First-principles data

In2GeTe (I-42d), hole carriers by HSE06 + SOC → Seebeck coefficient α for a doping density of 1e+18/cm³ at 600 K 428 μV/K, Seebeck coefficient α for a doping density of 1e+19/cm³ at 600 K 336 μV/K, Seebeck coefficient α for a doping density of 1e+20/cm³ at 600 K 171 μV/K, Seebeck coefficient α for a doping density of 1e+21/cm³ at 600 K 66 μV/K